{"compound": "fluorinated (-111) face of monoclinic-phase HfO₂ carrying 18.3 fluorine atoms per square nanometer", "system": "surface Hf atom (bonded to 4 F and 4 O; 2.2 Å below the adsorbate-free surface's top heavy atom; one of 2 alike) beside intact adsorbed benzotriazole, areal coverage of 0.76 per square nanometer", "method": "r²SCAN ΔSCF on r²SCAN+rVV10 geometries", "remark": "its lab check passed, but had no case like this; the surface is metastable, as it has a lower form; its calibration, in a metal, may not carry over; a bond of the surface opens; less sure for a transition metal in a compound", "binding energy E_b of the hafnium 4f7/2 level with respect to the vacuum level of the surface without adsorbates (calibrated to one measured line) [eV]": 24.70}
{"compound": "2H-MoS2 (P63/mmc) with Br on 1% of the S sites (3.7×10²⁰ cm⁻³)", "system": "bulk layered crystal, periodic array of neutral dopants, at the undoped r2SCAN+rVV10 lattice, site symmetry m, no spin-orbit coupling", "method": "LAK on r²SCAN+rVV10 geometries", "remark": "not checked against measurements; another form is close in energy, and other methods may prefer it", "K electron valley energy relative to the conduction band bottom in the undoped host [eV]": 0.038, "change in the K-point conduction valley energy measured from the band edge due to doping [eV]": 0.025}
{"compound": "wurtzite gallium mononitride", "system": "As_N–Fe_Ga complex, charge 0, spin 5/2, about C3v symmetry, nucleus: Ga with 3 N at 1.93 to 1.94 Å and 1 As at 2.27 Å, 3.8 Å from the atom with the most spin, mean of 3 alike", "method": "HSE06", "remark": "the isotropic part lacks core polarization", "principal value of A(⁶⁹Ga) closest to zero [MHz]": 4.65, "⁶⁹Ga principal hyperfine coupling constant (second largest in magnitude) [MHz]": 5.22, "⁶⁹Ga principal hyperfine coupling constant (largest in magnitude) [MHz]": 9.09}
{"compound": "2×1-reconstructed Si(100) slab with both atoms of every dimer singly F-terminated", "system": "Si atom (in H8NSi3; bonded to 3 H and N; one of 2 alike) of reacted trisilylamine (split into FH8NSi3 (with F from the slab, with no bond to the surface) and H (on Si)), areal coverage of 0.85 per square nanometer", "method": "PBEsol ΔSCF on r²SCAN+rVV10 geometries", "remark": "its lab check passed, but had no case like this; other products may be lower", "binding energy E_b of the silicon 2p3/2 level with respect to the vacuum level of the surface without adsorbates (calibrated to one measured line) [eV]": 106.75, "Si 2p3/2 core-level shift with respect to the substrate line [eV]": 1.11}
{"compound": "amorphous Ga-Zn-O with Ga:Zn = 1:1", "system": "Zn atom (bonded to 5 O at 1.99 to 2.47 Å), undefected host, quenched structure no. 7", "method": "LAK on r²SCAN geometries", "remark": "such values missed their lab check; a learned potential made the glass", "⁶⁷Zn NMR quadrupolar coupling parameter C_Q [MHz]": -20.9}
{"compound": "amorphous In-Ga-Zn-O (In:Ga:Zn = 1:4:1)", "system": "O atom (bonded to 2 Ga and 1 Zn; 3.25 Å from the defect) at an O vacancy holding one H (charge -1; as H on metal; the missing O was bonded to 1 In, 2 Ga and 1 Zn; nearest metals Ga at 1.7 Å, Zn at 2.1 Å, In at 2.3 Å, Ga at 2.6 Å and Ga at 3.4 Å)", "method": "r2SCAN", "remark": "such values missed their lab check; a learned potential made the glass; metals trap two of the electrons, and in HSE06 such forms are almost never as stable as charge +1; includes a lasting rearrangement of the glass; the sign means little, as η is near 1", "¹⁷O QCC (C_Q) [MHz]": 3.89, "asymmetry parameter of the nuclear quadrupole interaction": 0.90}
{"compound": "θ-aluminum(III) oxide", "system": "V_O–Hᵢ complex, charge 0, spin 1/2, on the O site with 3 Al at a mean 1.79 Å, about Cs symmetry, nucleus: Al with 6 O at 1.85 to 2.00 Å, 3.25 Å from the atom with the most spin, mean of 2 alike", "method": "HSE06", "remark": "this charge is never the stable one", "quadrupole coupling constant C_Q(²⁷Al) [MHz]": 2.89, "nuclear quadrupole coupling asymmetry η": 0.72, "integrated spin magnetization in the atom's Voronoi volume [electrons]": 0.004, "N_s↑ − N_s↓ in the atom's PAW sphere [electrons]": 0.002, "local p-channel spin population (PAW-sphere projection) [electrons]": 0.002, "atomic d spin population ρ_d (PAW sphere) [electrons]": 0.001}
{"compound": "BH₂ on F-precovered Mo(321) (10.8 F/nm²)", "system": "supercell area of 1.11 nm²", "method": "rev-vdW-DF2", "remark": "this method missed its lab check on clean surfaces", "formation energy relative to BH₃(g) and H₂(g) [eV]": -1.43, "shift in adsorption energy vs. the clean surface (positive if weaker) [eV]": 1.32}
{"compound": "Ru(0001) surface with a 1/4 ML p(2×2) oxygen adlayer in hcp hollow sites", "system": "C atom (in C6H8Ru; bonded to H, 2 C and Ru; one of 4 alike) of reacted (benzene)(1,3-cyclohexadiene)ruthenium (split into C6H8Ru (on O and Ru) and C6H6 (with no bond to the surface)), areal coverage of 0.99 per square nanometer", "method": "r²SCAN ΔSCF on r²SCAN+rVV10 geometries", "remark": "its lab check passed, but had no case like this; other products may be lower", "C 1s binding energy (referenced to the Fermi level, calibrated to one measured line) [eV]": 283.98}
{"compound": "rhodium aluminide (RhAl)", "space_group": "Pm-3m", "system": "Ca_Rh center, chemical-potential range limited by precipitation of the pure elements or by vacancies forming spontaneously, without other compounds as competing phases", "method": "optB86b-vdW on r²SCAN geometries", "remark": "not checked against measurements; may not be converged with the cell's size", "heat of solution of bulk calcium at the Rh-rich limit [eV]": 3.73, "heat of solution of bulk calcium at the Al-rich limit [eV]": 1.99}
{"compound": "4H-SiC", "space_group": "P63mc", "system": "Be on Si's site next to interstitial H, in its lowest form at each charge", "method": "DD-r²SCAN", "remark": "not checked against measurements", "lowest eigenvalue of the elastic dipole tensor in charge state 0 (positive for lattice expansion) [eV]": -2.3, "intermediate eigenvalue of the elastic dipole tensor in charge state 0 (positive for lattice expansion) [eV]": 3.7, "maximum eigenvalue of the elastic dipole tensor P_ij for q = 0 (positive = expansive) [eV]": 12.0}
{"compound": "amorphous In-Zn oxide (In:Zn = 1:2)", "system": "O atom (bonded to 2 In and 2 Zn; 2.87 Å from the defect) (the higher in coupling of 2 such) at an O vacancy holding one H (charge -1; as H on metal; the missing O was bonded to 2 In and 2 Zn; nearest metals Zn at 1.9 Å, In at 2.1 Å, Zn at 2.4 Å, In at 2.5 Å and Zn at 2.9 Å)", "method": "r2SCAN", "remark": "such values missed their lab check; a learned potential made the glass; it may ionize in a larger cell; metals trap two of the electrons, and in HSE06 such forms are almost never as stable as charge +1; includes a lasting rearrangement of the glass", "¹⁷O QCC (C_Q) [MHz]": 3.13, "asymmetry parameter of the nuclear quadrupole interaction": 0.67}